DFT results

CCSD(T)//ωB97X-D3(BJ) predicts that the electron-attachment-induced fragmentation of vapor-phase SiHFBr into SiHBr⁻ and neutral F (remark: not checked against measurements) has a thermochemical reaction threshold ΔE(0 K) of 3.77 eV.

r2SCAN-D4//ωB97X-D3(BJ) gives the gas-phase dissociative ionization e⁻ + TaCl4(SMe) → TaCl3(SMe) + Cl⁺ + 2 e⁻ (remark: not checked against measurements) a thermochemical reaction threshold ΔE(0 K) of 16.77 eV.

PBE0-D3(BJ)//ωB97X-D3(BJ) gives dissociative ionization of gas-phase CF3CH=CHF by electron impact to give H⁺ + CF3CCHF + 2e⁻ (parent molecule: (E)-1,3,3,3-tetrafluoropropene) a thermochemical reaction threshold ΔE(0 K) of 18.46 eV.

CCSD(T)//ωB97X-D3(BJ) predicts that the electron-attachment-induced fragmentation of vapor-phase PtH2 into PtH⁻ and neutral H (remark: not checked against measurements) has a thermochemical reaction threshold ΔE(0 K) of 1.58 eV.